HSE06 run on theta-aluminum oxide, migration of the molybdenum interstitial, path: the lowest for long-range travel along one line, charge +2 (remark: a rival form or path lies close; not checked against measurements) finished: migration volume (positive if pressure raises the barrier) = 2.8 Å³